{"formula": "Ru(0001) (clean surface)", "case": "reaction [C4H11O3P]* + Ru(PhEt)(Et-chd) → [C4H11O3P]Ru(PhEt)* + Et-chd (Ru(PhEt)(Et-chd) = (1-ethyl-1,4-cyclohexadiene)(ethylbenzene)ruthenium) at a full inhibitor layer of butylphosphonic acid (bound by BuPO3H2 → PC4H10O3* + ½ H2; 5.7 per nm²), 1.57 nm² supercell", "xc": "rev-vdW-DF2//r2SCAN+rVV10", "remark": "not checked against measurements; crowded by its periodic images; from a constrained structure, not a true saddle; its electronic state is in doubt; the reference layer relaxed to a lower form", "activation barrier (from the adsorbed state) [eV]": 7.18}
{"formula": "otherwise Cl-covered Ge(001)-2×1", "case": "reaction SiH3CH3(g) → SiH2CH3* + H* (dissociative adsorption) at the two atoms of one dimer (bare Ge and bare Ge), 2.56 nm² cell", "xc": "r2SCAN+rVV10", "remark": "this method missed its lab check on barriers", "activation barrier (from the adsorbed state) [eV]": 0.77, "transition-state energy (relative to the separated reactants) [eV]": -0.18, "reverse barrier [eV]": 1.67}
{"formula": "a-SiO2 (4.1 OH/nm²)", "case": "etch step (*O)2SiF2 + HF(g) + iPrOH(g) → (*O)SiF3 + *OH + CH3(CH(CH3)(OH))(g) (HF breaking the Si-O back bond, with iPrOH as the proton's relay; once the site has reacted with 1 HF), Si site, starting coordination 2 F (1.57, 1.58 Å) + 2 O (1.60, 1.61 Å), rupture of the 1.61 Å bond, lateral cell area 1.45 nm²", "xc": "r2SCAN+rVV10", "remark": "this method missed its lab check on barriers; one patch of a glass that a learned potential made; one site of one small amorphous model; the surface is metastable, as it has a lower form", "activation barrier (from the adsorbed state) [eV]": 0.44, "transition-state energy (relative to the separated reactants) [eV]": -1.15, "reverse barrier (from the adsorbed products) [eV]": 0.22, "overall barrier (largest rise from any state to a later one, desorption included) [eV]": 0.93}
{"formula": "Pt(111) with a terrace F coverage of 0.9 nm⁻²", "case": "etch step *PtF5 + *F → PtF6(g) (the Pt is an adatom, and takes F from the terrace), 1.07 nm² surface cell", "xc": "rev-vdW-DF2//r2SCAN+rVV10", "remark": "not checked against measurements; a higher saddle may lie on the way; a lower path may exist; its electronic state is in doubt; other bonds change too", "activation barrier [eV]": 0.84, "reverse barrier (from the adsorbed products) [eV]": 0.73}
{"formula": "Si(111), with one CH3 on each top Si atom", "case": "etch step (*Si)3Si(CH3) + HF(g) + H2O(g) → (*Si)2SiF(CH3) + *SiH + H2O(g) (HF breaking the Si-Si back bond, with H2O as the proton's relay), 1.15 nm² cell", "xc": "r2SCAN+rVV10", "remark": "this method missed its lab check on barriers", "activation barrier (from the adsorbed state) [eV]": 2.99, "transition-state energy (relative to the separated reactants) [eV]": 2.28, "reverse barrier (from the adsorbed products) [eV]": 2.46}
{"formula": "Si0.5Ge0.5(100)-(2×1) surface, each dimer atom capped by one H", "case": "etch step (*Ge)2(*SiH)GeH + H2O(g) → (*Ge)2GeH(OH) + *SiH2 (H2O breaking the Ge-Si dimer bond), 1.22 nm² surface cell", "xc": "r2SCAN+rVV10", "remark": "this method missed its lab check on barriers; one random arrangement of the alloy", "activation barrier (from the adsorbed state) [eV]": 1.54, "transition-state energy (relative to the separated reactants) [eV]": 1.29, "reverse barrier [eV]": 1.39, "overall barrier (largest rise from any state to a later one) [eV]": 1.54}
{"formula": "a-Al2O3 (7.2 OH/nm²)", "case": "reaction O-H* + RuCpEt(CO)2 → O-RuEt(CO)2* + CpH (RuCpEt(CO)2 = dicarbonyl(cyclopentadienyl)(ethyl)ruthenium), 1.11 nm² supercell", "xc": "ωB97M-V//r2SCAN+rVV10", "remark": "r2SCAN+rVV10 missed its lab check on barriers; a higher saddle may lie on the way; includes a surface proton's move; one patch of a glass that a learned potential made; the slab has a lower form", "activation barrier (from the adsorbed state) [eV]": 1.64}
{"formula": "a-HfO2 (6.7 OH/nm²)", "case": "reaction C6H9* + H* → BuCCH at a full inhibitor layer of 1-hexyne (bound by BuCCH + OH* → C6H9* + H2O; 5.0 per nm²), 1.19 nm² supercell", "xc": "HSE06-D3(BJ)//r2SCAN+rVV10", "remark": "r2SCAN+rVV10 missed its lab check on layers' densities and losses; one patch of a glass that a learned potential made; the reference surface relaxed to a lower form", "activation barrier [eV]": 0.80, "reaction energy (to the adsorbed products) [eV]": 0.05, "reaction energy (to the separated products) [eV]": 0.62, "desorption energy of the gaseous product [eV]": 0.57}